| Crystal | Space group | Case | Theory | Remark | Result |
|---|---|---|---|---|---|
| WMoS4 | - | Se substituting for S (next to 1 Mo and 2 W) in a sheet, 1 in 24 | HSE06 hybrid DFT | doubtful | valence band maximum below the vacuum level 6.19 eV |
| Cd1 Hg1 S4 Zn2 | No. 156 | manganese incorporated on the zinc sublattice (site 2 of 2), site fraction 1/8 | r2SCAN meta-GGA | - | substitutional energy -0.35 eV |
| Nb2 Sb1 Ta1 | No. 40 | - | MACE-MPA-0 (machine-learned potential) | - | formation energy from the elements -0.24 eV atom⁻¹ |
| Hg1 P4 | No. 14 | (010) surface, thickness t = 10.4 Å | HSE06@PBE | - | valence band maximum below the vacuum level 5.23 eV |
| Br1 Cl1 Ge4 P2 | - | 2D sheet | DFT (PBEsol) | doubtful | electron affinity χ 4.24 eV |
| 10H-lead diiodide | - | 2D sheet, 2 monolayers | rev-vdW-DF2 | - | valence band maximum below the vacuum level 6.44 eV |
| LiBeBO3 | P-1 | (010) surface, 7.9 Å film | DFT (PBEsol) | - | theoretical band gap 4.54 eV |
| Pt3 Se4 Te2 | No. 156 | 2D sheet, layer number N = 1 | PET-MAD-S 1.6 (machine-learned potential) | doubtful: it includes the strain energy of another functional's geometry | formation energy from the elements -0.40 eV atom⁻¹ |